Simulation summary

HSE06 hybrid DFT predicts that interstitial H in AgIr(SO4)2 (C2/m) has a (+1/0) CTL above the VBM of 1.98 eV, a (+1/0) CTL below the CBM of 1.64 eV, a (0/-1) CTL above the VBM of 2.27 eV and a (0/-1) CTL below the CBM of 1.35 eV.